Computed values

According to one-shot HSE06 on r2SCAN+rVV10 orbitals and geometries, a free-standing HfO₂ slab (parent phase: polar orthorhombic Pca21, orientation: (111), cation layers: 5) (polarization axis c, +1.5% applied biaxial strain, 1 OH⁻ bound to the positively poled surface and as many H⁺ to the negatively poled one per 46 Å² cell) (remark: not checked against measurements; sensitive to the arrangement of H; the k-mesh can miss a band edge) has an electron affinity from the bulk CBM at the positive polar surface of 1.63 eV and an EA (bulk band edge, negative polar face) of 1.01 eV.
According to r2SCAN+rVV10, a substrate-free Hf₀.₅Zr₀.₅O₂ film 6 cation layers thick, cut parallel to the (001) plane of the non-polar Pbcn crystal (indexed with a = 5.0 Å, b = 5.7 Å, c = 5.2 Å, alternating Hf/Zr layers, no adsorbates) (remark: not checked against measurements; the k-mesh can miss a band edge) has a mean electron affinity χ of the two faces, referenced to the bulk conduction band minimum of 2.41 eV.
According to one-shot HSE06 on r2SCAN+rVV10 orbitals and geometries, a vacuum-separated ZrO₂ (110) slab containing 6 cation planes and constructed from the tetragonal structure (space group P42/nmc) (top and bottom surfaces each with 2 H₂O added per 26 Å², Miller indices of the 3.6 × 3.6 × 5.2 Å cell) (remark: not checked against measurements; sensitive to the arrangement of H; the k-mesh can miss a band edge) has a mean electron affinity χ of the two faces, referenced to the bulk conduction band minimum of 1.02 eV.
According to r2SCAN+rVV10, a free-standing (100) film of 6 cation layers cut from rutile (P42/mnm) TiO2 (2×2 cell, with 5 H2O taken up on each face per 54 Å² cell) (remark: not checked against measurements; some molecules are loosely bound and turn easily; sensitive to the arrangement of H; the k-mesh can miss a band edge) has a mean electron affinity χ of the two faces, referenced to the bulk conduction band minimum of 4.11 eV.